Task: estimate the r2SCAN result for the (101) surface of BaMnPr2S5 (I4/mcm) (half a plane of S termination above S and Pr).
Answer: E_surf 0.8 J/m2

Q: What does r2SCAN+U give for the (132) surface of O5Ti2V (C2/c) (O5Ti2V termination above O5Ti2V)?
A: The E_surf is 1.8 J/m2.

Q: What does r2SCAN give for the (100) surface of Zr4N3 (I4/mmm) (ending in Zr4N3 over Zr4N3)?
A: The E_surf is 1.6 J/m2.

Task: estimate the r2SCAN result for the (210) surface of NiPS (P213) (S (out of PS) termination above Ni, P (out of PS) and PS).
Answer: E_surf 0.8 J/m2

Task: estimate the r2SCAN result for the (101) surface of IrSbSm (Pnma) (Sm termination above SmIr).
Answer: E_surf 1.1 J/m2

Q: What does r2SCAN+rVV10 give for the (10-2) surface of monoclinic MnS4Sb2 (C2/m) (Sb termination above S, S, S and S)?
A: The E_surf is 0.4 J/m2.

Task: estimate the r2SCAN result for the (100) surface of CoPZr4 (P4/mcc) (half a plane of P termination above Zr).
Answer: E_surf 1.6 J/m2

Q: What does r2SCAN+U give for the (001) surface of Cr3O8Sr2 (P-1) (Sr termination above 4 O)?
A: The E_surf is 1.1 J/m2.

Q: What does r2SCAN give for the (131) surface of α-FeP4 (7 P termination above 5 P)?
A: The E_surf is 1.2 J/m2.

Q: What does r2SCAN give for the (01-11) surface of Sc2AlF9 (P-3m1) (ending in half a plane of F over F and Sc2AlF6)?
A: The E_surf is 0.8 J/m2.

Task: estimate the r2SCAN result for the (112) surface of MoO8Sc2Zr (Cmmm) (O termination above 3 O).
Answer: E_surf 1.1 J/m2

Task: estimate the r2SCAN result for the (10-11) surface of CdMg2O3 (P-3m1) (half a plane of Cd termination above O).
Answer: E_surf 1.4 J/m2

Q: What does r2SCAN give for the (110) surface of BiLuO4 (C2/c) (O termination above Bi)?
A: The E_surf is 1.2 J/m2.

Q: What does r2SCAN+rVV10 give for the (0001) surface of In3Te4 (R-3m) (Te termination above In)?
A: The E_surf is 0.1 J/m2.

Task: estimate the r2SCAN+rVV10 result for the (001) surface of C3H4KN7O (P21) (H termination above HNO).
Answer: E_surf 0.4 J/m2

Task: estimate the r2SCAN result for the (101) surface of La3NS3 (Pnma) (S (out of LaS2) termination above LaS (out of LaS2) and La).
Answer: E_surf 0.6 J/m2

Task: estimate the r2SCAN+U result for the (001) surface of KNa2FeO3 (Pnma) (ending in 2 Na over O).
Answer: E_surf 1.0 J/m2

Q: What does r2SCAN give for the (101) surface of Pt2Si2Sm (P4/nmm) (half a plane of Sm termination above PtSi)?
A: The E_surf is 1.5 J/m2.

Task: estimate the r2SCAN+U result for the (110) surface of BaCrF5 (P212121) (half a plane of F termination above half a plane of F and F).
Answer: E_surf 0.5 J/m2

Task: estimate the r2SCAN+rVV10 result for the (001) surface of AgIn2AsSe2 (I-4m2) (ending in half a plane of Ag over Se).
Answer: E_surf 0.3 J/m2

Q: What does r2SCAN+rVV10 give for the (010) surface of Sc5SiTe5 (C2/m) (Sc5SiTe5 termination above Sc5SiTe5)?
A: The E_surf is 0.5 J/m2.

Q: What does r2SCAN give for the (001) surface of Ge2Pt3 (Pnma) (2 Ge (out of Pt4Ge4) termination above Pt, Pt4Ge2 (out of Pt4Ge4) and Pt)?
A: The E_surf is 1.1 J/m2.

Task: estimate the r2SCAN+rVV10 result for the (11-1) surface of Al2Ba3Se6 (C2/c) (Se termination above Ba).
Answer: E_surf 0.4 J/m2

Q: What does r2SCAN give for the (01-12) surface of Cu2LaSi2Sr (P-3m1) (Cu termination above Si)?
A: The E_surf is 1.0 J/m2.